First-principles data

We ran RPBE on r²SCAN geometries on bismuth impurity atoms dissolved in cubic W (Pm-3n) (remark: the same calculation in r2SCAN missed its lab check on differences between solutes) and found that its activation energy for vacancy-mediated diffusion at equilibrium, referenced to the most stable site is 5.46 eV. We ran RPBE on r²SCAN geometries on dissolved Li in Zr (P63/mmc) (remark: the same calculation in r2SCAN missed its lab check on differences between solutes) and found that its activation energy for vacancy-mediated diffusion at equilibrium, referenced to the most stable site is 2.56 eV. We ran r2SCAN on iridium impurity atoms dissolved in hexagonal Ti (P6₃/mmc) (remark: this method missed its lab check on differences between solutes; this route is in doubt) and found that its activation energy for vacancy-mediated diffusion at equilibrium, referenced to the most stable site is 2.99 eV. We ran optB86b-vdW on r²SCAN geometries on dissolved Ni in Ag (Fm-3m) (remark: the same calculation in r2SCAN missed its lab check on differences between solutes) and found that its activation energy for vacancy-mediated diffusion at equilibrium, referenced to the most stable site is 1.91 eV. When beryllium impurity atoms dissolved in hexagonal Hf (P6₃/mmc) is calculated with RPBE on r²SCAN geometries (remark: the same calculation in r2SCAN missed its lab check on differences between solutes), the activation energy for vacancy-mediated diffusion at equilibrium, referenced to the most stable site is 3.05 eV. We ran optB86b-vdW on r²SCAN geometries on iron impurity atoms dissolved in hexagonal Os (P6₃/mmc) (remark: the same calculation in r2SCAN missed its lab check on differences between solutes) and found that its activation energy for vacancy-mediated diffusion at equilibrium, referenced to the most stable site is 6.04 eV.